| Compound | Symmetry | Case | Functional | Remark | Result |
|---|---|---|---|---|---|
| isolated neutral Si–Co diatomic system | - | lowest-energy state found, with respect to the isolated atoms | scalar-relativistic LDA | not checked against measurements | interaction energy (1.8 Å apart) -3.986 eV; interaction energy (2 Å apart) -4.481 eV |
| molybdenum disilicide | #139 | site-exchange disorder, direction-averaged, atomic motion neglected, long-range order 0.50, ordered limit 1, random limit 0 | PBEsol + Kubo-Greenwood | not checked against measurements; the true value may be far higher, owing to localization; the host has few or slow carriers, so it may be off severalfold; run without spin, though such a defect may be magnetic; the lattice partly rebuilt itself on relaxing; a cell changed shape, which a film might not allow | residual resistivity 283 μΩ cm |
| zinc-blende Ge₀.₅Si₀.₅ | - | substitutional Hf impurity at the Si site, ordered host, 1×10²⁰ defects per cm³ in charge state 0 | PBEsol (partly with r2SCAN force constants) + T-matrix and Boltzmann transport | the same calculation in r2SCAN missed its lab check; from a small supercell, whose images affect the defect strongly; the real, disordered material conducts heat much less well | mean phonon-defect scattering rate from the force-constant change alone (0.5 THz) 0.12 ns⁻¹; mean phonon-defect scattering rate from the force-constant change alone (1 THz) 2.6 ns⁻¹; mean phonon-defect scattering rate from the force-constant change alone (1.5 THz) 28 ns⁻¹; mean phonon-defect scattering rate from the force-constant change alone (2 THz) 280 ns⁻¹; mean phonon-defect scattering rate from the force-constant change alone (3 THz) 100 ns⁻¹; mean phonon-defect scattering rate from the force-constant change alone (4 THz) 76 ns⁻¹ |
| low-density amorphous structure of InGaZnO₄ at 5.53 grams per cubic centimetre | - | In atom (bonded to 6 O; 3.09 Å from the defect) at interstitial H (charge -1; as a hydroxyl; nearest metals Zn at 2.6 Å, In at 2.8 Å, Ga at 2.9 Å, Ga at 2.9 Å and In at 3.1 Å) | r2SCAN | such values missed their lab check, which had only other elements; a learned potential made the glass; it may ionize in a larger cell; metals trap two of the electrons, and in HSE06 such forms are almost never as stable as charge +1 | quadrupole coupling C_Q of ¹¹⁵In -148 MHz; field-gradient asymmetry η 0.60 |
| clean (010) face of orthorhombic NiSi (Pnma, shortest axis b) | - | surface Si atom (bonded to 4 Ni and Si, and to Cl and Mo of the adsorbate; level with the adsorbate-free surface's top heavy atom) beside intact adsorbed MoCl5, at a coverage of 0.89/nm² | RPBE ΔSCF on r2SCAN+rVV10 geometries | its lab check passed, but had no case like this; the thin slab distorts; the surface is metastable, as it has a lower form; partly dissociated, with a bond stretched by over 18%; at best metastable, as a reacted form is lower | core-level Si 2p3/2 binding energy (from the Fermi level, calibrated to one measured line) 100.09 eV; core-level Si 2p3/2 binding-energy shift (relative to the substrate's own line) 0.41 eV |
| BMe3 adsorbed on α-quartz SiO2(0001) with 9.7 geminal silanols per nm² | - | coverage 0.70 per nm², intact | ωB97M-V//r2SCAN+rVV10 | the same calculation in r2SCAN+rVV10 missed its lab check | adsorption energy (negative if bound) -0.40 eV |
| hydroxylated (001) surface of monoclinic HfO₂, bearing 7.6 bridging OH groups per square nanometre | - | reaction O-H* + (O)2Hf(NEtMe)2* → (O)3Hf(NEtMe)* + HNEtMe (later ligand exchange; following O-H* + Hf(NEtMe)4 → O-Hf(NEtMe)3* + HNEtMe and then O-H* + O-Hf(NEtMe)3* → (O)2Hf(NEtMe)2* + HNEtMe; the grafted Hf is bonded to three O of the surface), lateral cell area of 1.06 nm² | HSE06-D3(BJ)//r2SCAN+rVV10 | not checked against measurements | reaction energy (to the separated products, at the best site found) 0.81 eV |
| beta-silicon nitride | - | complex of a substitutional Ti impurity at the Si site and a N vacancy defect, charge 0, spin 1/2, on the N site with 3 Si at a mean 1.73 Å, about Cs symmetry, nucleus: N with 3 Si at 1.76 to 1.77 Å and 1 Ti at 2.75 Å, 2.75 Å from the atom with the most spin | r2SCAN on HSE06 geometries | - | quadrupole coupling eQVzz/h of ¹⁴N -2.00 MHz; net spin on the atom (in its Voronoi cell) 0.054 electrons |
| gaseous Si(tBu)4 | - | - | PBE0-D3(BJ) | - | Si-C distance (centre to ligand) 1.960 Å; intrinsic atomic orbital charge on the central Si 0.97 e; Bader charge on the central Si 2.67 e |
| gas-phase dissociative ionization e⁻ + AlMe2(OSiH3) → AlMe2⁺ + SiH3O + 2 e⁻ | - | - | ωB97M-V//ωB97X-D3(BJ) | not checked against measurements | thermochemical threshold energy at 0 K 11.94 eV |
| gaseous acetone | - | O atom (bonded to C), isolated gas-phase molecule | r2SCAN on r2SCAN+rVV10 geometries | - | Bader charge of O (ground state) -1.16 e; Bader charge of O (with the core hole, counting its charge) -0.64 e |
| amorphous Al₂O₃ surface with OH at an areal density of 7.2 nm⁻² | - | Si atom (bonded to C and 3 Cl, and to O of the surface) of intact adsorbed SiMeCl3, at a coverage of 0.90/nm² | PBEsol ΔSCF on r2SCAN+rVV10 geometries | not checked against measurements; one small patch, and a learned potential made the glass; the surface is metastable, as it has a lower form; at best metastable, as a reacted form is lower; a bond of the surface opens | core-level Si 2p3/2 binding-energy shift (relative to Si bonded to C and 3 Cl in gaseous SiMeCl3) -1.42 eV |
| amorphous In-Ga-Zn oxide (In:Ga:Zn = 5:1:3) | - | Zn atom (bonded to 4 O; 3.24 Å from the defect) at an O vacancy holding two H (charge 0; as two H on metals; the missing O was bonded to 2 In and 1 Zn; nearest metals In at 2.1 Å, In at 2.1 Å, Zn at 2.2 Å, In at 3.2 Å and Zn at 3.2 Å) | r2SCAN | such values missed their lab check; a learned potential made the glass | quadrupole coupling C_Q of ⁶⁷Zn -19.8 MHz; field-gradient asymmetry η 0.51 |
| reaction 3 Ir(acac)(CO)2(g) + 5 SiH3N(CH3)2(g) → Ir3Si5(s) + 3 CH3C(O)CHCCH2(g) + 2 CH3NCH2(g) + 3 HCN(g) + 9 CO(g) + 35/2 H2(g) | - | acac: acetylacetonate | CCSD(T) with measured sublimation enthalpies and rev-vdW-DF2's formation energy of the solid | - | reaction enthalpy at 298 K 13.65 eV |
| adsorbed Ge adatom on a free-standing single puckered layer of GeS | - | - | dielectric-dependent range-separated hybrid r2SCAN | such values missed their lab check | transition level above valence band (+2/+1) 0.71 eV; transition level below conduction band (+2/+1) 2.75 eV; transition level relative to the vacuum level (+2/+1) -5.43 eV; transition level above valence band (+1/0) 1.35 eV; transition level below conduction band (+1/0) 2.11 eV; transition level relative to the vacuum level (+1/0) -4.80 eV |
| the reaction WO2Cl* → WOCl* + O* on Si-terminated tetragonal WSi2(112) | - | - | rev-vdW-DF2 | the saddle has no imaginary mode on a rigid slab | W-O distance in the transition state (breaking bond) 2.33 Å; net Bader charge on the adsorbate in the transition state -2.12 e; zero-point correction to the forward barrier -0.03 eV |
| gas-phase reaction SiCl3N(C(CH3)(NCH(CH3)2))(CH(CH3)2) → SiCl3N(C(CH3)(NCH(CH3)2))(CHCH3) + CH3 | - | - | a collision-limit estimate on PBE0-D3(BJ) with Lindemann falloff | not checked against measurements | log10 of an upper bound on the rate constant in s⁻¹ (300 °C, in 100 Pa of N2) -7.9 |
| gas-phase reaction Y(SiH3)3 → Y(SiH3)2 + SiH3 | - | - | a collision-limit estimate on ωB97M-V//PBE0-D3(BJ) | not checked against measurements | log10 of an upper bound on the high-pressure rate constant in s⁻¹ (200 °C) -9.9; log10 of an upper bound on the high-pressure rate constant in s⁻¹ (300 °C) -5.3; log10 of an upper bound on the high-pressure rate constant in s⁻¹ (400 °C) -2.0 |
| amorphous In-Ga oxide (In:Ga = 2:1) | - | O atom (bonded to 2 In and 2 Ga; 3.39 Å from the defect) at an O vacancy (charge 0; the missing O was bonded to 2 In and 1 Ga; nearest metals In at 1.5 Å, In at 1.8 Å, Ga at 1.9 Å, Ga at 3.5 Å and In at 3.6 Å) | r2SCAN | not checked against measurements; a learned potential made the glass; with the core hole its sign may differ | initial-state O 1s binding-energy shift (relative to its element's mean in the defect-free film) 0.04 eV; initial-state O 1s binding-energy shift (relative to the same atom without the defect) -0.29 eV |
| copper | #225 | O–vacancy complex, equilibrated vacancies, P_H₂O = P_H₂ = 1 bar, provided no compound phase forms | r2SCAN | not checked against measurements | log10 of the solubility in O atoms per host atom (100 °C) -36.1; log10 of the solubility in O atoms per host atom (400 °C) -20.4; log10 of the solubility in O atoms per host atom (800 °C) -12.9 |
| pristine rhodium (111) substrate | - | O atom (in CHO2; bonded to C, and to Rh of the surface) of reacted HCOOH (split into CHO2 (on Rh) and H (on Rh)), at a coverage of 1.01/nm² | RPBE ΔSCF on r2SCAN+rVV10 geometries | other products may be lower | core-level O 1s binding energy (from the Fermi level, calibrated to one measured line) 530.95 eV |
| protonolysis reaction Co(CH₂CHCH₂)(CO)₃(g) + HCl(g) → CoCl(CO)₃(g) + CH₃CHCH₂(g) | - | - | ωB97M-V//ωB97X-D3(BJ) | - | Eckart tunneling factor at the highest transition state (100 °C, triplet path) 1.1; Eckart tunneling factor at the highest transition state (200 °C, triplet path) 1.1; Eckart tunneling factor at the highest transition state (300 °C, triplet path) 1; Eckart tunneling factor at the highest transition state (400 °C, triplet path) 1 |
| argutite (germanium oxide) | - | complex of a substitutional N impurity at the O site and interstitial H, charge state 0 | r2SCAN | such values missed their lab check | initial-state Ge 2p binding-energy shift from the perfect crystal (one atom 2.8 Å from the defect's centre) 0.06 eV; initial-state O 1s binding-energy shift from the perfect crystal (mean over 2 atoms 3.0 Å from the defect's centre) -0.02 eV; initial-state O 1s binding-energy shift from the perfect crystal (mean over 2 atoms 3.2 Å from the defect's centre) 0.05 eV |
| electron-impact fragmentation of TaCl₅(NH₃) gas into the anion TaCl₅⁻ and the cation NH₃⁺ | - | - | B2GP-PLYP-D3(BJ)//ωB97X-D3(BJ) | not checked against measurements | thermochemical threshold energy at 0 K 8.82 eV |